Simulation summary

| Crystal | Case | Functional | Remark | Result |
|---|---|---|---|---|
| Ta(110) (clean surface) | Si atom (in SiH2; bonded to 2 H, and to 3 Ta of the surface) of the adsorbed product of the step SiH2Cl* → SiH2* + Cl* (earlier: SiH2Cl2 dissociates at its bond to Cl), 0.81 nm⁻² coverage | r2SCAN+rVV10 | the product may have lower forms | smallest bond length d(Si–H) 1.49 Å; longest Si–H bond length 1.65 Å; smallest r(Si–Ta) to a substrate atom 2.55 Å; length of the longest bond from silicon to surface tantalum 2.69 Å; vertical distance above the highest heavy atom of the adsorbate-free surface 1.9 Å |
| a-HfO2 (6.7 OH/nm²) | Si atom (bonded to 3 H and N) of intact adsorbed SiH3(NMe2), 0.84 nm⁻² coverage | r2SCAN+rVV10 | one small patch, and a learned potential made the glass | smallest bond length d(Si–H) 1.48 Å; longest Si–H bond length 1.49 Å; silicon–nitrogen bond length 1.79 Å; vertical distance above the highest heavy atom of the adsorbate-free surface -0.3 Å |
| Si0.5Ge0.5(100) with Si–OH and Ge–H on every dimer, alternating sides along the dimer row | Si atom (in SiH3; bonded to 3 H, and to O of the surface) of the adsorbed product of the step O-H* + SiH3(NiPr2) → O-SiH3* + HNiPr2, 0.82 nm⁻² coverage | r2SCAN+rVV10 | one random arrangement of the alloy; the product may have lower forms | smallest bond length d(Si–H) 1.48 Å; longest Si–H bond length 1.49 Å; interatomic distance of the Si-O bond (adsorbate to substrate) 1.64 Å; vertical distance above the highest heavy atom of the adsorbate-free surface 0.9 Å |